DFT results

According to r²SCAN, hcp ruthenium (uniaxial strain ε = -1.5% along [0001]) has a near-Fermi-level density of states (DOS, window half-width ≈ 0.2 eV) of 0.759 states/eV per atom, a ⟨vF⟩ of 6.824 10⁵ m/s and a uniaxial stress (tension positive) of -8.811 GPa.
At the PBEsol level, Ni2Pt7 (P-31m, #162) (pressure: 7.5 GPa) shows a near-Fermi-level density of states (DOS, window half-width ≈ 0.2 eV) of 1.557 states/eV per atom, a spin polarization near the Fermi level of -37.70 % and a maximum atom-resolved spin moment of 0.834 Bohr magnetons.
At the LDA level, Cu2NiIr (Pmm2, #25) shows a near-Fermi-level density of states (DOS, window half-width ≈ 0.2 eV) of 1.153 states/eV per atom and a ⟨vF⟩ of 2.500 10⁵ m/s.
According to HSE06, WNb (P21/m) has a near-Fermi-level density of states (DOS, window half-width ≈ 0.2 eV) of 0.586 states/eV per atom and a ⟨vF⟩ of 6.497 10⁵ m/s.
At the PBEsol level, PtGe2 (Pnnm) (+2% biaxial strain in the (001) plane) shows a near-Fermi-level density of states (DOS, window half-width ≈ 0.2 eV) of 0.371 states/eV per atom and an average in-plane stress (tensile positive) of 5.392 GPa.
At the optPBE-vdW level, ZrScN2 (P4/mmm, #123) (uniaxial strain ε = -1% along [110]) shows a near-Fermi-level density of states (DOS, window half-width ≈ 0.2 eV) of 0.229 states/eV per atom, a ⟨vF⟩ of 8.476 10⁵ m/s, a ΔE vs. the undeformed cell of 1.754 meV/atom and a uniaxial stress (tension positive) of -4.601 GPa.
At the PBEsol level, BaAgO2 (P4/mmm) shows a near-Fermi-level density of states (DOS, window half-width ≈ 0.2 eV) of 0.170 states/eV per atom, a ⟨vF⟩ of 7.742 10⁵ m/s, an isotropically averaged Drude plasma energy of 4.276 eV, a basal-plane Drude plasma energy ħω_p of 5.227 eV, an unscreened plasma frequency along c of 0.447 eV and a mean ρ0 × λ over crystal directions of 23.48 10⁻¹⁶ Ω m².
At the HSE06 level, AlCuPt2 (P4/mmm, #123) shows a near-Fermi-level density of states (DOS, window half-width ≈ 0.2 eV) of 0.153 states/eV per atom and a ⟨vF⟩ of 8.690 10⁵ m/s.
According to LDA, delta′-niobium nitride ((11-20) in-plane biaxial strain of +1%) has a near-Fermi-level density of states (DOS, window half-width ≈ 0.2 eV) of 0.201 states/eV per atom, a ⟨vF⟩ of 4.712 10⁵ m/s, a ΔE vs. the undeformed cell of 4.231 meV/atom and an average in-plane stress (tensile positive) of 7.082 GPa.
At the LDA (VWN) level, Ba2SrIn (P4mm) shows a near-Fermi-level density of states (DOS, window half-width ≈ 0.2 eV) of 1.211 states/eV per atom and a ⟨vF⟩ of 2.614 10⁵ m/s.
According to PBEsol, VNb3CN3 (P3m1) has a near-Fermi-level density of states (DOS, window half-width ≈ 0.2 eV) of 0.416 states/eV per atom, a modulus of rigidity (Hill average) of 197.9 GPa, a modulus of elasticity (Hill average) of 493.1 GPa, a c11 of 560.4 GPa, a c12 of 219.0 GPa and a c13 of 139.7 GPa.
According to LDA, InY2CaO (P4/mmm, #123) has a near-Fermi-level density of states (DOS, window half-width ≈ 0.2 eV) of 0.404 states/eV per atom.
At the vdW-DF2 level, MgHfIrGa (F-43m) shows a near-Fermi-level density of states (DOS, window half-width ≈ 0.2 eV) of 0.502 states/eV per atom and a ⟨vF⟩ of 4.998 10⁵ m/s.
According to SCAN, AuNbTi (P4/nmm, #129) has a near-Fermi-level density of states (DOS, window half-width ≈ 0.2 eV) of 0.881 states/eV per atom.
According to PBEsol+SOC, RhPt (R-3m, #166) has a near-Fermi-level density of states (DOS, window half-width ≈ 0.2 eV) of 1.562 states/eV per atom and a ⟨vF⟩ of 4.069 10⁵ m/s.
At the vdW-DF-cx level, Hf3Si (I4/mmm, #139) shows a near-Fermi-level density of states (DOS, window half-width ≈ 0.2 eV) of 0.761 states/eV per atom and a ⟨vF⟩ of 3.533 10⁵ m/s.